W2MoSiC4 [P3m1], -3% biaxial strain in the (0001) plane by r2SCAN+rVV10 -> calculated band gap 0.00 eV
CoMn2TiO6 [R3] by PET-OMat-S (machine-learned potential) -> volume 10.7 Å³ per atom